Calculated properties

r²SCAN with HSE06 band edges predicts that a Cr dopant on an As site in orthorhombic AgSrAsO4 (space group Cmcm) (in equilibrium with the host's decomposition products) has a formation energy with Fermi level at valence band top (charge 0) of 1.04 eV.

r²SCAN+rVV10 and r²SCAN gives orthorhombic ordered CdTe0.75Se0.25 (space group Pmm2) a hole polaron mass of 0.44 m_e.

r²SCAN + SOC predicts that monoclinic Cs2GeSe4 (space group C2/m) has a undoped conductivity over relaxation time (900 K) of 3.8e-05 ×10¹⁸ per Ω m s.

DFT (r2SCAN) gives iridium-193 Mössbauer spectra of tetragonal Zn2Ir4ZrHf (space group P4/mmm) a quadrupole splitting (Ir) of 0.16 mm/s, a field gradient Vzz (Ir) of 0.96 ×10²¹ V/m² and a field gradient's asymmetry (Ir) of 0.70.

r²SCAN with HSE06 band edges gives a F interstitial in trigonal Li2HfF6 (lithium hexafluorohafnate) (space group P-31m) a transition level above valence band (+2/+1) of 0.12 eV.

hybrid DFT (HSE06) gives the Ca vacancy in tetragonal BiCa2SrN (space group P4/mmm) a transition level above valence band (0/-1) of 0.00 eV, a transition level below conduction band (0/-1) of 0.83 eV, a transition level above valence band (-1/-2) of 0.02 eV and a transition level below conduction band (-1/-2) of 0.81 eV.

r²SCAN with HSE06 band edges gives a W dopant on a Ta site in monoclinic Ta3LaO9 (space group C2/m) (Wyckoff position 4i (0.25, 0, 0.73), at the chemical potential limit that most favours the defect) (remark: further charges may be stable) a formation energy with Fermi level at valence band top (charge +1) of -2.96 eV, a formation energy with Fermi level at valence band top (charge 0) of 0.25 eV and a formation energy with Fermi level at valence band top (charge -1) of 4.25 eV.

DFT (r2SCAN) predicts that Mg8Rh2Ir (space group C2/m) has a field gradient Vzz (Ir) of -10.5 ×10²¹ V/m², a field gradient's asymmetry (Ir) of 0.24, a quadrupole coupling size (Ir) of 207 MHz and a highest NQR line (Ir) of 104 MHz.

DFT (r2SCAN) gives triclinic Na2HPO4·H2O (space group P-1) (T/K = 300) a four phonon percent of heat carrying phonons scattering of 14 and a tunnelling percent of conductivity of 28.

r²SCAN + SOC predicts that hexagonal CrTiSi (space group P-62m) has an orbital moments (spins along c, Cr) of 0.000 μB and an orbital moments (spins along a, Cr) of -0.003 μB.

DFT (r2SCAN) gives gold-197 Mössbauer spectra of monoclinic AuFeLa3 (space group C2/m) a quadrupole splitting (Au) of -2.42 mm/s, a field gradient Vzz (Au) of -22.5 ×10²¹ V/m² and a field gradient's asymmetry (Au) of 0.29.

r²SCAN + SOC gives holes in monoclinic SnBa3P3 (space group P21/c) (remark: The undoped crystal's own electrons and holes change the coefficient by 10 μV/K or more up to 10¹⁸ per cm³ at 900 K, and the second set's often at heavier doping and lower temperature too. Those values hang on the gap, and on giving electrons and holes the same relaxation time. r2SCAN usually makes a gap too narrow. HSE06 gives these bands a gap of 1.37 eV) a Seebeck coefficient at 300 K (doping 1e+21 per cm³) of 29 μV/K.

r²SCAN with HSE06 band edges gives a B interstitial in monoclinic lithium nitridoborate (growth conditions most conducive to defect formation) (remark: further charges may be stable) a formation energy with Fermi level in mid gap of 3.44 eV.

r²SCAN with HSE06 band edges predicts that a Ge interstitial in tetragonal BeGeAs2 (space group I-42d) has a unpaired electrons (charge +2) of 0.00, a unpaired electrons (charge 0) of 0.00, a unpaired electrons (charge -1) of 1 and a unpaired electrons (charge -2) of 0.00.

r²SCAN + SOC predicts that holes in TaPtTe5 (space group Cmcm) (remark: The undoped crystal's own electrons and holes change the coefficient by 10 μV/K or more up to 10²¹ per cm³ at 300 K, up to 10²¹ at 600 K and up to 10²¹ at 900 K, and the second set's often at heavier doping and lower temperature too. Those values hang on the overlap, and on giving electrons and holes the same relaxation time. r2SCAN can close a real gap) has a highest power factor over relaxation time (600 K) of 0.43 ×10¹⁰ W/(m K² s) and a highest power factor over relaxation time (900 K) of 0.73 ×10¹⁰ W/(m K² s).

DFT (r2SCAN) gives orthorhombic IrNiFe2 (space group Pmmm) a field gradient's asymmetry (Fe) of 0.08.

r²SCAN with HSE06 band edges gives Mn on Nb's site in SrNb2O6 (space group P21/c) (site 4e at 0.01 0.53 0.14, in the growth that favours it most) a formation energy with Fermi level in mid gap of 1.04 eV.

DFT (r2SCAN) gives Co3Pt (space group C2/m) a field gradient Vzz (Pt) of -8.18 ×10²¹ V/m² and a field gradient's asymmetry (Pt) of 0.93.

hybrid DFT (HSE06) predicts that interstitial Zr in cubic BaZrO3 (space group Pm-3m) (remark: further charges may be stable) has a transition level above valence band (+4/+2) of 3.77 eV and a transition level below conduction band (+4/+2) of 0.92 eV.

r²SCAN+rVV10 with HSE06 band edges predicts that rhombohedral Bi2Te2Se(0001) with a rhombohedral molybdenum disulfide (0001) overlayer (remark: this method missed its lab check) has a valence offset (film less substrate) of -0.30 eV and a conduction offset (film less substrate) of 0.87 eV.

DFT (r2SCAN) gives iridium-193 Mössbauer spectra of tetragonal IrW4Ta5 (space group P4/mmm) a quadrupole splitting (Ir) of -3.96 mm/s, a field gradient Vzz (Ir) of -25.6 ×10²¹ V/m² and a field gradient's asymmetry (Ir) of 0.00.

hybrid DFT (HSE06) gives monoclinic VDyO3 (space group P21/c) (remark: 4f levels left out) a theoretical band gap of 2.8 eV.

DFT (r2SCAN) predicts that tetragonal Co2B (dicobalt boride) (space group I4/mcm) has a width of hyperbolic range of 0.00 eV.

r²SCAN+rVV10 predicts that L12 ScRh3(100) on a monoclinic boron carbide (010) substrate (remark: this method failed a lab check: work of separation) has a work of separation of 4.30 J/m².

r²SCAN + SOC predicts that orthorhombic GaFe2Sc (space group Pmma) has a magnetic anisotropy constant of 0.79 MJ/m³, a magnetic anisotropy energy of 0.15 meV per magnetic atom, a magnetic anisotropy field of 2.5 T, a magnetic hardness parameter of 1.24 and a bound on the energy product of 128 kJ/m³.

HSE06 + SOC gives tetragonal Sc2Ca2Si2O (space group I4/mmm) a undoped carriers of each sign (300 K) of 7e+19 per cm³, a undoped carriers of each sign (600 K) of 1.1e+20 per cm³ and a undoped carriers of each sign (900 K) of 1.5e+20 per cm³.

DFT (r2SCAN) gives monoclinic Zr5HfC5 (space group C2/m) a lowest plasmon of 16.94 eV and a width of hyperbolic range of 0.00 eV.

r²SCAN with HSE06 band edges predicts that a Nb dopant on a Hf site in tetragonal HfMgN2 (space group I41/amd) (growth conditions most conducive to defect formation) (remark: further charges may be stable) has a formation energy with Fermi level at valence band top (charge +1) of -1.22 eV and a formation energy with Fermi level at valence band top (charge 0) of 0.56 eV.

r²SCAN+rVV10 gives monoclinic SnNpK2Cl8 (space group P2/m) a cohesive energy of 3.68 eV/atom and a density of 3.09 g/cm³.

r²SCAN+rVV10 gives orthorhombic U3Rb4S10 (space group Cmmm) a cohesive energy of 4.63 eV/atom and a density of 4.60 g/cm³.

r²SCAN+rVV10 with HSE06 band edges predicts that the Cr interstitial in 2H-molybdenum(IV) sulfide (remark: further charges may be stable) has a zero phonon line (electron capture at charge +2) of 1.27 eV, a relaxation energy (electron capture at charge +2) of 0.07 eV, an emission peak if radiative (electron capture at charge +2) of 1.20 eV and an emission width at 300 K (electron capture at charge +2) of 0.14 eV.

DFT (r2SCAN) gives tetragonal CuPtTi2 (space group P4/mmm) a field gradient Vzz (Pt) of -12.6 ×10²¹ V/m² and a field gradient's asymmetry (Pt) of 0.00.